Compound  Symmetry  Functional  Result
tetragonal Sc2ZrAlO  P4/mmm, #123  r2SCAN meta-GGA  oxygen 2p occupation number per atom 4.9; occupied O 2p band center relative to the Fermi level -7.16 eV
orthorhombic ScRhP  Pnma, #62  r2SCAN meta-GGA  scandium 3d occupation number per atom 1.9; occupied Sc 3d band center relative to the Fermi level -2.55 eV; rhodium 4d occupation number per atom 8.4; occupied Rh 4d band center relative to the Fermi level -3.19 eV; phosphorus 3p occupation number per atom 3.8; occupied P 3p band center relative to the Fermi level -4.59 eV
rhombohedral Rb2Na2BaBi2  R-3m, #166  r2SCAN+rVV10  bismuth 6p occupation number per atom 4.8; occupied Bi 6p band centre relative to the VBM -0.85 eV
Na6ZrO5  I4mm  r2SCAN meta-GGA  zirconium 4d occupation number per atom 1.9; occupied Zr 4d band centre relative to the VBM -2.40 eV; oxygen 2p occupation number per atom 5.2; occupied O 2p band centre relative to the VBM -1.42 eV